Computed values

With r2SCAN, we obtain for H at an interstitial site in amorphous In-Sc oxide (In:Sc = 5:1 at. ratio) (total charge -1, r(H–In)₁ = 1.88 Å, r(H–In)₂ = 2.03 Å, r(H···O) = 2.65 Å to the nearest O) (remark: a learned potential made the glass; this method's wavenumbers just missed their lab check) a highest harmonic wavenumber of H of 1478 cm-1 and a Bader charge of H of -0.50 e. With optB88-vdW//rev-vdW-DF2, we obtain for the reaction Pt(CH3)2(Cp)* → Pt(CH3)(Cp)* + CH3* on Pt(111) (remark: the same calculation in rev-vdW-DF2 missed its lab check; an adsorbate's ring lies on the surface, and has nearly left its metal) an activation barrier from the adsorbed reactant of 0.62 eV. Calculations on an O vacancy holding one H in amorphous In-Sn oxide (In:Sn = 5:1) (mean over sites) with HSE06 + transition-state theory with r²SCAN prefactors (remark: a learned potential made the glass; not checked against measurements; in r2SCAN it would probably ionise first at some sites) yield a log10 of the lowest-barrier hop's rate per second (charge +1, from H on metal to a hydroxyl, at 100 °C) of -1.7, a log10 of the lowest-barrier hop's rate per second (charge +1, from H on metal to a hydroxyl, at 250 °C) of 2.6 and a log10 of the lowest-barrier hop's rate per second (charge +1, from H on metal to a hydroxyl, at 400 °C) of 5.0. With RPBE ΔSCF on r²SCAN+rVV10 geometries, we obtain for a surface Ta atom (bonded to 10 Ta, and to 2 C and W of the adsorbate; 0.1 Å above the adsorbate-free surface's top heavy atom) beside reacted W(CO)6 (split into C5O5W (on Ta) and CO (on Ta)) on bare Ta(110) surface (adsorbate coverage of 0.81 per nm²) (remark: its lab check passed, but had no case like this; other products may be lower) a core-level Ta 4f7/2 binding energy (from the Fermi level, calibrated to one measured line) of 22.26 eV and a core-level Ta 4f7/2 binding-energy shift (relative to the substrate's own line) of 0.70 eV.